Simulation summary

compound & symmetry & case & theory & remark & result \\
\hline
amorphous InGaZnO4 of low density (4.75 g/cm³) & - & O atom (bonded to 2 Ga and 1 Zn; 3.59 Å from the defect) at an O vacancy holding one H (charge +1; as H on metal; the missing O was bonded to 1 In, 1 Ga and 1 Zn; nearest metals Zn at 1.8 Å, Ga at 2.2 Å, In at 2.2 Å, Ga at 3.2 Å and Zn at 3.7 Å) & HSE06 on r2SCAN geometries & such values missed their lab check; a learned potential made the glass & oxygen-17 quadrupolar coupling C_Q 4.19 MHz \\
quartz (silica) & No. 154 & carbon atom occupying a silicon lattice site neighboring a germanium atom occupying a silicon lattice site (C$_{Si}$–Ge$_{Si}$), charge +1, spin 1/2, about C1 symmetry, nucleus: Si with 4 O at 1.61 to 1.62 Å, 3.49 Å from the atom with the most spin & PBEsol on HSE06 geometries & the isotropic part lacks core polarization & isotropic part of the ²⁹Si hyperfine tensor 3.17 MHz; axial component b of the ²⁹Si hyperfine tensor (A∥ = a + 2b) -0.58 MHz \\
amorphous HfO$_{2}$ surface bearing 6.7 OH groups per nm² & - & reaction Hf(NMe2)4 → HfC8H24N4(H)* (in which the surface's O-H bond parts, with what it took from the surface in brackets; Hf(NMe2)4 = tetrakis(dimethylamido)hafnium) at a full inhibitor layer of hexafluoroacetylacetone (enol) (bound by Hhfac + OH* → C5HO2F6* + H2O; 2.5 per nm²), supercell area 1.19 nm², p$_{gas}$ = 10 Pa & transition-state theory on HSE06-D3(BJ)//r2SCAN+rVV10 & not checked against measurements; an unconfirmed saddle; one patch of a glass that a learned potential made; other bonds change too; with estimated vibrations & decadic logarithm of the reverse reaction rate constant, k in s⁻¹, at 250 °C 10.7 \\